Task: estimate the ωB97M-V without VV10//ωB97X-D3(BJ) result for gaseous ReOCl3 (name: trichlorooxorhenium) (remark: not checked against measurements).
Answer: mean static electronic polarizability 12.7 Å³

Task: estimate the RPBE//rev-vdW-DF2 result for AlCl4* on Al/Co-terminated CoAl(110) (remark: the same calculation in rev-vdW-DF2 missed its lab check; a bond is so stretched that an adsorbate may be little more than its pieces; some starts fell apart, so it may be short-lived).
Answer: formation energy (against Al(s), HCl(g) and H2(g)) -4.78 eV

Task: estimate the GGA-PBEsol result for the band of the Si-N stretch of NH2 bonded to Si (mixed with the motion of the slab's own bonds; 4 modes per cell) at the reacting site before the step N-H* + MoF6 → N-MoF5* + HF on β-phase Si$_3$N$_4$ (0001) surface with areal densities of 6.0 NH$_2$/nm² and 6.0 NH/nm² (1.5 nm² cell).
Answer: mean length of the stretching bonds 1.732 Å

Task: estimate the HSE06 on r²SCAN geometries result for an O atom (of a hydroxyl; neighbours Ga at 1.89 Å (which has 3 O), Ga at 1.95 Å (4 O); H at 0.988 Å; 0.99 Å from the defect) at an O vacancy holding two H (charge +2; as one H on metal and a hydroxyl; the missing O was bonded to 1 Ga and 3 Zn; nearest metals Ga at 1.7 Å, Zn at 2.0 Å, Zn at 2.1 Å, Zn at 2.4 Å and Ga at 3.3 Å) in amorphous In-Ga-Zn oxide (In:Ga:Zn = 1:3:6) (remark: such values missed their lab check; a learned potential made the glass; includes a lasting rearrangement of the glass).
Answer: quadrupole coupling C_Q of ¹⁷O 7.16 MHz and field-gradient asymmetry η 0.40

Q: What does r²SCAN+rVV10 give for the reaction Ru(EtCp)2 → Ru(EtCp)* + EtCp* (Ru(EtCp)2 = bis(ethylcyclopentadienyl)ruthenium) at a full inhibitor layer of butanethiol (bound by BuSH → C4H9S* + ½ H2; 6.1 per nm²), less one molecule per cell, on clean cobalt (0001) surface (1.47 nm² cell) (remark: not checked against measurements; a structure isn't fully relaxed; a surface atom is drawn up, over an unknown barrier; an inhibitor lifts off the surface, over an unknown barrier; from a constrained structure, not a true saddle; includes a rearrangement of the surface; the inhibitors move aside, over an unknown barrier)?
A: The transition-state energy (relative to the separated reactants) is 4.39 eV, the activation barrier (from the adsorbed state) is 4.97 eV and the shift of the transition-state energy by the inhibitor (inhibited less uninhibited surface, each at its best site) is 5.00 eV.

Task: estimate the DFT-LDA result for tetragonal (P42/nmc) ZrO2 with Al on 6.25% of the cation sites and compensating vacancies on 1.56% of the O sites (clamped to the polar phase's (111) plane at 0% biaxial strain, in its own lowest orientation, one quasi-random Zr30Al2O63 cell) (remark: not checked against measurements).
Answer: shortest edge of the pseudocubic cell 5.016 Å, middle edge of the pseudocubic cell 5.025 Å and longest edge of the pseudocubic cell 5.122 Å

Task: estimate the RPBE//rev-vdW-DF2 result for Ru(acac)2 adsorbed on Al-terminated RuAl(100) (acac: acetylacetonate) (remark: the same calculation in rev-vdW-DF2 missed its lab check).
Answer: formation energy (against Ru(s), CH4(g), H2O(g) and H2(g)) 10.35 eV

Task: estimate the dielectric-dependent range-separated hybrid r²SCAN result for a vacancy of Zr in free-standing monolayer ZrNCl (β) (remark: such values missed their lab check).
Answer: transition level above valence band (0/-1) 2.28 eV, transition level below conduction band (0/-1) 1.61 eV, transition level relative to the vacuum level (0/-1) -5.69 eV, transition level above valence band (-1/-2) 3.01 eV, transition level below conduction band (-1/-2) 0.87 eV and transition level relative to the vacuum level (-1/-2) -4.96 eV